Calculated properties

Within transition-state theory on r2SCAN+rVV10, the reaction HfCl4 → HfCl3* + Cl* at a full inhibitor layer of pentanenitrile (bound by BuCN → C5H8N* + ½ H2; 2.5 per nm²), less one molecule per cell, on clean Ru(0001) surface (cell footprint 1.57 nm², gas pressure set to 10 Pa) (remark: not checked against measurements; other bonds change too; the product can fall back, so it assumes a further step that takes 1 s; with estimated vibrations) is found to have a lg(r<sub>net</sub> / s⁻¹) per site, competing pathways excluded, T = 150 °C of -1.3, a lg(r<sub>net</sub> / s⁻¹) per site, competing pathways excluded, T = 250 °C of -0.9 and a lg(r<sub>net</sub> / s⁻¹) per site, competing pathways excluded, T = 350 °C of -0.7.